Simulation summary

Within r²SCAN+rVV10 on rev-vdW-DF2 geometries, an ordered monolayer of the sulfonic acid C6H6O3S (R-SO3H → RSO3* + ½ H2, R = phenyl) on clean iridium (111) surface (5.24 × 10¹⁴ molecules/cm², 2 per cell) (remark: this kind of calculation missed its lab check; such changes were mostly too negative) is found to have a work function change upon coating of -3.59 eV.
An ordered monolayer of the carboxylic acid C13H23F3O2 (R-COOH → RCOO* + H*, R = 12,12,12-trifluorododecyl, H* on a surface anion) on unmodified AlN (10-10) surface (4.32 × 10¹⁴ molecules/cm², 2 per cell) was studied in BEEF-vdW on rev-vdW-DF2 geometries (remark: this kind of calculation missed its lab check; such changes were mostly too negative), where its ΔΦ (vacuum level shift, no band bending) equals 0.49 eV.
Within r²SCAN+rVV10 on rev-vdW-DF2 geometries, an ordered monolayer of the amine C10H6F17N (R-NH2 → RNH2*, R = 1H,1H,2H,2H-perfluorodecyl) on clean rhodium (111) surface (2.68 × 10¹⁴ molecules/cm², 1 per cell) (remark: this kind of calculation missed its lab check; such changes were mostly too negative) is found to have a work function change upon coating of -1.42 eV.
Within r²SCAN+rVV10 on rev-vdW-DF2 geometries, an ordered monolayer of the sulfonic acid C10H5F17O3S (R-SO3H → RSO3* + H*, R = 1H,1H,2H,2H-perfluorodecyl, H* on a surface anion) on adsorbate-free β-phase Ga2O3(010) (1.46 × 10¹⁴ molecules/cm², 1 per cell) (remark: this kind of calculation missed its lab check; such changes were mostly too negative) is found to have a ΔΦ (vacuum level shift, no band bending) of -0.17 eV.